We ran HSE06 on near-interfacial V_O in an amorphous Al2O3/InGaZn4O7 bilayer, both layers amorphous (1.0 Å from interface 1 in a-InGaZn4O7, coordinated by 1 Al, 2 Ga and 1 Zn) (remark: one site in one model; a metastable level; the glass itself may hold the carrier; not converged with the cell's size; this method missed its lab check) and found that its transition level above valence band of amorphous InGaZn4O7 (+1/0) is 1.88 eV, its transition level below conduction band of amorphous InGaZn4O7 (+1/0) is 0.60 eV, its transition level above valence band of amorphous Al2O3 (+1/0) is 1.70 eV and its transition level below conduction band of amorphous Al2O3 (+1/0) is 3.74 eV.
When near-interfacial V_O in an amorphous HfO2/InGaZn4O7 bilayer, both layers amorphous (5.4 Å into the a-HfO2 from interface 1) is calculated with HISS (remark: one site in one model; one charge is only metastable; the glass itself may hold the carrier; the same calculation in HSE06 missed its lab check), the transition level above valence band of amorphous InGaZn4O7 (+1/0) is 4.08 eV.